Calculations on the reaction OH* + PhSH → SPh* + H2O (PhSH = benzenethiol) on amorphous Al2O3 with 7.2 OH per 100 Å² of surface (lateral cell area: 1.11 nm²) with r2SCAN+rVV10 (remark: one patch of a glass that a learned potential made; the slab has a lower form) yield a q_Bader of the reacting Al atom at the transition state of 2.58 e, a q_Bader of the reacting O atom at the transition state of -1.34 e, a q_Bader of the reacting S atom at the transition state of -0.51 e and a q_Bader of the reacting H atom at the transition state of 0.59 e. With ωB97M-V//ωB97X-D3(BJ), we obtain for the gas-phase dissociation AlH2(nPr)⁺ → AlH2 + nPr⁺ (rearranged) (remark: not checked against measurements) an E_diss at 0 K of 1.73 eV. Calculations on Sn-alloyed anatase TiO2 with 4 Sn on the Ti sublattice per 8 formula units (one SQS supercell relaxed to zero stress, P2221 symmetry) with r2SCAN+rVV10 (remark: not checked against measurements) yield a smallest lattice constant of 3.867 angstrom, a median of the lattice constants a, b and c of 3.867 angstrom, a length of the longest cell axis of 10.014 angstrom, a V/f.u. of 37.45 Å3 and a maximum displacement from an ideal lattice site of 0.15 angstrom. With HSE06 on r2SCAN geometries, we obtain for a Ga atom (bonded to 4 O; 2.90 Å from the defect) at interstitial H (charge +1; as a hydroxyl; nearest metals Ga at 2.4 Å, Zn at 2.5 Å, Zn at 2.6 Å, Zn at 2.8 Å and Ga at 2.9 Å) in a-In–Ga–Zn–O with cation ratio In:Ga:Zn = 1:1:2 (remark: such values missed their lab check; a learned potential made the glass) a ⁷¹Ga C_Q of 17.4 MHz. Calculations on CH2C(O)CHCC adsorbed on Co(0001) with r2SCAN+rVV10//rev-vdW-DF2 (remark: the same calculation in rev-vdW-DF2 missed its lab check) yield a ΔE_form with CH4, H2O and H2 gases as the energy reference of 6.98 eV. With r2SCAN-D4//PBE0-D3(BJ), we obtain for the gas-phase reaction SiCl3(NEtMe) → SiCl3 + NEtMe (remark: not checked against measurements) a BDE_298 of 366.1 kJ mol⁻¹. Calculations on gaseous CF2I⁻ (singlet, anion of: difluoroiodomethyl radical) with ωB97X-D3(BJ) yield a zero point energy (ZPE) of 0.205 eV. With r2SCAN, we obtain for missing O atom with Cl added, near the boundary of amorphous SiO2 on amorphous InGaZnO4 (model 2) (6.6 angstroms inside the InGaZnO4 (amorphous) from interface 1) (remark: one site in one model; a nearby site is lower; a lower state of another sort isn't counted; a lower structure may be missing; not checked against measurements) a binding energy E_b referenced to an isolated Cl atom, positive for a bound state, for the Fermi level at the valence band maximum of amorphous InGaZnO4 of 2.64 eV and an E_bind of Cl (isolated-atom reference, positive = stable against loss of the atom), E_F at mid-gap of amorphous InGaZnO4 of 3.40 eV. With a collision-limit estimate on ωB97M-V//PBE0-D3(BJ) with Lindemann falloff, we obtain for the gas-phase reaction AlHCl2 → AlHCl + Cl (remark: not checked against measurements) a log10 of the upper-bound rate coefficient in s⁻¹ (300 °C, 100 Pa N2 buffer gas) of -32.1. With PBEsol, we obtain for off-center F on Al's site in NiAl (No. 221) (remark: not checked against measurements) a relative formation energy of F (most stable site = 0) under extreme Ni-rich conditions, at which a native defect forms at no energy cost of 0.89 eV, a relative formation energy of F (most stable site = 0) under extreme Al-rich conditions, at which a native defect forms at no energy cost of 2.88 eV and an E_f − E_f,min for F sites at mid-range chemical potentials of 1.88 eV. Calculations on the reaction Hf(NMe2)4 → C8H23HfN4* + H* (by C-H scission; Hf(NMe2)4 = tetrakis(dimethylamido)hafnium) at a full inhibitor layer of acetic acid (bound by AcOH → C2H3O2* + H*; 3.2 per nm²), less one molecule per cell, on bare C54-phase TiSi2(001) (supercell area 1.57 nm², p_gas = 10 Pa) with transition-state theory on r2SCAN+rVV10 (remark: not checked against measurements; assumes that the H is carried off; the slab has a lower form; with estimated vibrations) yield a log10 of the site-normalised net rate (s⁻¹) at 150 °C, parallel reactions not considered of -0.3, a log10 of the site-normalised net rate (s⁻¹) at 250 °C, parallel reactions not considered of -1.5 and a log10 of the site-normalised net rate (s⁻¹) at 350 °C, parallel reactions not considered of -2.4. With r2SCAN, we obtain for interstitial Au in ferroelectric orthorhombic HfO2 (remark: the guest may have taken a host atom's site; this charge state isn't settled) a net atomic charge of Au from Bader analysis, defect charge state -3 of -1.02 e. Calculations on a gain peak (mostly the Si-H stretch of SiH bonded to three Si) in the infrared difference spectrum (after less before, reacting groups only, field normal to the surface, 20 cm-1 line width) of the step N-H* + HfCl4 → N-HfCl3* + HCl on Si(100)-(2×1):H,NH2 (one of each per dimer, NH2 at the same end of every dimer in a row) (lateral cell size 1.2 nm²) with r2SCAN+rVV10 (remark: the product may have lower forms) yield a band position (harmonic approximation) of 2172 cm⁻¹. Calculations on MoCl5 adsorbed on a full inhibitor layer of benzotriazole (bound by benzotriazole + OH* → C6H4N3* + H2O; 2.1 per nm²) on amorphous SiO2 with 4.1 OH per 100 Å² of surface (lateral cell area: 1.45 nm²) with transition-state theory on rev-vdW-DF2//r2SCAN+rVV10 (remark: not checked against measurements; one patch of a glass that a learned potential made; the slab has a lower form; with estimated vibrations) yield an E_a(molecular desorption, 400 °C) in the Arrhenius rate law of 0.80 eV, a 250 °C rate constant for desorption as the intact molecule, as log10(k/s⁻¹) of 10.1, a 400 °C rate constant for desorption as the intact molecule, as log10(k/s⁻¹) of 11.9 and a 550 °C rate constant for desorption as the intact molecule, as log10(k/s⁻¹) of 12.9. Calculations on a Ga-on-C substitution in 3C-SiC (No. 216) (optimal growth conditions for doping, Ga at 0 eV and C at -0.59 eV on a chemical-potential scale where the pure elements are 0) with r2SCAN with HSE06 band edges (remark: not converged with the cell's size; the defect may not keep this charge in a larger cell; an unsure finite-size correction; not checked against measurements) yield a formation energy E_f of the defect with charge +5 for a Fermi level at the top of the valence band of 4.49 eV and a formation energy E_f of the defect with charge +4 for a Fermi level at the top of the valence band of 4.03 eV. With HISS + transition-state theory with a kT/h prefactor, we obtain for an O vacancy near the interface between amorphous HfO2 and monolayer WS2, HfO2 on top (3.2 Å into the amorphous HfO2 from interface 1, total charge +1, reaction: H in the O vacancy → the vacancy + H on a nearby anion) (remark: one path at one site in one model; not checked against measurements) an order of magnitude, log10(k/s⁻¹), of the forward rate with zero-point vibrational energy correction at 125 °C of -19.9 and an order of magnitude, log10(k/s⁻¹), of the forward rate with zero-point vibrational energy correction at 400 °C of -6.3. With LC-ωPBE-D3(BJ)/SMD//B3LYP-D4, we obtain for the aqueous cleavage of the Ga-As bond of Ga(OH)2(H2O)-AsH2 (a cluster model of GaAs) by HF2⁻ (3 further explicit waters, etchant at 1 mol/L, a path on which the metal first binds the new group) (remark: this method missed its lab check; includes the metal's uptake of water; the metal may hold too few waters) a reactant-complex free energy at 25 °C, referenced to the free reactants of -2.7 kJ mol⁻¹, a Gibbs free energy of the first transition state (Ga-F bond formation) relative to the separated reactants at 25 °C of 29.5 kJ mol⁻¹, a Gibbs free energy at 25 °C of intermediate Int1 (after the metal binds a new ligand other than water, before bond cleavage) referenced to the infinitely separated reactants of -8.7 kJ mol⁻¹, a Gibbs free energy of the second transition state (H transfer) relative to the separated reactants at 25 °C of 33.9 kJ mol⁻¹, a Gibbs free energy change at 25 °C from the separated reactants to the second intermediate, with the bond intact and a new non-water ligand on the metal center of 22.3 kJ mol⁻¹ and a free energy of the product complex with respect to the isolated reactants at 25 °C of -24.1 kJ mol⁻¹. Calculations on the Si-O bond-breaking step in wet etching of low-k SiCOH (modeled by the Si(OSiH3)2(CH3)-OSiH3 cluster) by aqueous H2PO4⁻ (3 added explicit waters, c(etchant) = 1 mol/L, along the associative path) with PBE0-D3(BJ)/SMD//B3LYP-D4 (remark: this method missed its lab check; the change with temperature is unreliable) yield a log10 of the reaction rate per bond in 1/s from the Eyring equation at 80 °C with 1 M etchant of 0.1 and a log10 of the reaction rate per bond in 1/s from the Eyring equation at 160 °C with 1 M etchant of 0.4. With B2GP-PLYP-D3(BJ)//ωB97X-D3(BJ), we obtain for the gas-phase dissociation Mo(NH2)3 → Mo(NH2)2 + NH2 (remark: not checked against measurements) a BDE at 0 K of 3.61 eV. With ωB97M-V//r2SCAN+rVV10, we obtain for the reaction O-H* + HfCl4 → O-HfCl3* + HCl at a full inhibitor layer of butylphosphonic acid (bound by BuPO3H2 + OH* → PC4H10O3* + H2O; 4.5 per nm²), less one molecule per cell, on hydroxylated monoclinic ZrO2(-111), with 4.5 bridging OH per nm² (1.33 nm² cell) (remark: not checked against measurements; other bonds change too; the reference layer relaxed to a lower form) an energy of the adsorbed products relative to the separated reactants of -0.27 eV. Calculations on the Co adatom on Si-terminated fluorite CoSi2(111) (ideal surface with the energetically preferred termination) with PBEsol + transition-state theory with r2SCAN vibrations (remark: the same calculation in r2SCAN missed its lab check on pure metals' adatoms; the vibrations may not be converged with the k-points; a lower form of the defect may exist; the vibrations' electronic state is unsure; this ideal face wouldn't be stable in equilibrium) yield a log10 D of the defect itself, not weighted by its concentration, in cm²/s at 300 °C of -17.5, a log10 surface mass diffusivity δD [cm³/s], stoichiometric crystal, 100 °C of -47.6, a log10 surface mass diffusivity δD [cm³/s], stoichiometric crystal, 300 °C of -35.0 and a log10 surface mass diffusivity δD [cm³/s], stoichiometric crystal, 400 °C of -31.4. Calculations on an O atom (bonded to 2 In, 1 Ga and 1 Zn; 2.95 Å from the defect) at an O vacancy (charge +2; the missing O was bonded to 2 In and 2 Ga; nearest metals Ga at 2.2 Å, In at 2.3 Å, Ga at 2.3 Å, In at 2.7 Å and Zn at 3.0 Å) in non-crystalline InGaZnO4 with HSE06 on r2SCAN geometries (remark: such values missed their lab check; a learned potential made the glass; includes a lasting rearrangement of the glass) yield an oxygen-17 quadrupolar coupling C_Q of 1.37 MHz. Calculations on the reaction OctSH → C8H17S* + H* (OctSH = 1-octanethiol) on bare W(110) (1.48 nm² cell, gas at 10 Pa) with transition-state theory on r2SCAN+rVV10 (remark: this method missed its lab check on sticking probabilities; crowded by its periodic images; with estimated vibrations) yield a log10 of the site-normalised net rate (s⁻¹) at 150 °C, parallel reactions not considered of 4.3, a log10 of the site-normalised net rate (s⁻¹) at 250 °C, parallel reactions not considered of 4.3, a log10 of the site-normalised net rate (s⁻¹) at 350 °C, parallel reactions not considered of 4.2 and a log10 of the site-normalised net rate (s⁻¹) at 450 °C, parallel reactions not considered of 4.2. With transition-state theory on ωB97M-V//r2SCAN+rVV10, we obtain for the reaction N-H* + Hf(MeCp)2Me(OMe) → N-Hf(MeCp)2(OMe)* + CH4 (first ligand exchange) on beta-Si3N4 (0001) surface, 6.0 NH2/nm² + 6.0 NH/nm² (1.50 nm² slab cell) (remark: r2SCAN+rVV10 missed its lab check on barriers) a log k (base 10, s⁻¹) referenced to the adsorbed state, T = 100 °C of -10.4, a log k (base 10, s⁻¹) referenced to the adsorbed state, T = 200 °C of -5.6, a log k (base 10, s⁻¹) referenced to the adsorbed state, T = 300 °C of -2.4 and a log k (base 10, s⁻¹) referenced to the adsorbed state, T = 400 °C of -0.2. Calculations on AlH(CH3)Cl(ads) on RhAl(110) with Al/Rh termination with rev-vdW-DF2 yield an Al–Cl bond distance in the adsorbate of 2.30 angstrom and an Al–H bond distance in the adsorbate of 2.01 angstrom. With r2SCAN with half a core hole, we obtain for an O atom (neighbours Zn at 1.97 Å (which has 4 O), In at 2.09 Å (5 O), In at 2.20 Å (6 O), In at 2.20 Å (6 O)) in a-In–Ga–Zn–O with cation ratio In:Ga:Zn = 10:1:1 (quenched structure 2, no defects, broadening of 1 eV, energy axis shifted so the ZnO peak matches experiment) (remark: such values missed their lab check; a learned potential made the glass) an O K-edge absorption onset at a cross section of 0.25 Mb of 531.96 eV, a normalized first moment of the O K-edge XAS spectrum over 528–548 eV of 538.64 eV, a 1st peak energy in O K-XANES (of 2 peaks) of 534.1 eV and an energy of the 2nd of 2 maxima in the oxygen K-edge X-ray absorption spectrum of 539.2 eV. Calculations on the gas-phase reaction Ni(CO)3(OH2) → Ni(CO)2(OH2) + CO with a collision-limit estimate on ωB97M(2)//PBE0-D3(BJ) (remark: not checked against measurements) yield an upper-limit estimate of log10(k_∞ / s⁻¹) at T = 200 °C of 3.2, an upper-limit estimate of log10(k_∞ / s⁻¹) at T = 300 °C of 5.7 and an upper-limit estimate of log10(k_∞ / s⁻¹) at T = 400 °C of 7.5. With ωB97X-D3(BJ), we obtain for gaseous GeH3Cl⁻ (doublet, anion of: chlorogermane) a θ_max(H–Ge–H) of 105 °. With TASK, we obtain for a Ga vacancy near the interface of Al2O3 on GaN(0001) (3.4 Å into GaN from interface 1, Ga-face GaN (0001) / Al2O3, 4-fold N coordination) (remark: one site in one model; the defect moves or rebonds away from this site; includes a wider rearrangement of the stack; the same calculation in HSE06 missed its lab check) an effective correlation energy U_eff at charge state 0 of 0.50 eV. Calculations on HfO2:Ce (6.25 cat%) in the monoclinic P21/c phase (zero stress, one Hf30Ce2O64 special quasirandom structure (SQS)) with r2SCAN+rVV10 yield an effective coordination number of Ce of 6.7, a mean bond distance of Ce to its bonded neighbours of 2.246 angstrom, an effective coordination number of Hf of 6.7, a mean bond distance of Hf to its bonded neighbours of 2.129 angstrom, an effective coordination number of O of 3.4 and a mean bond distance of O to its bonded neighbours of 2.136 angstrom. With ωB97M-V with measured sublimation enthalpies and rev-vdW-DF2's formation energy of the solid, we obtain for the reaction MoOCl4(g) + 5/2 Si2H6(g) → MoSi2(s) + 2 SiCl2(g) + SiO(g) + 15/2 H2(g) (remark: this method missed its lab check) a ΔH_r at 298 K of -2.48 eV. With r2SCAN + transition-state theory with a kT/h prefactor, we obtain for a regular O atom near the interface of amorphous HfO2 on amorphous In3GaZn2O8 (2.1 Å into the amorphous HfO2 from interface 2, total charge +1, reaction: O-H → H on another O, sought towards the channel's middle) (remark: one path at one site in one model; not checked against measurements) a log10 of the ZPE-corrected reverse rate constant in s⁻¹ at 125 °C of 8.1 and a log10 of the ZPE-corrected reverse rate constant in s⁻¹ at 400 °C of 10.3.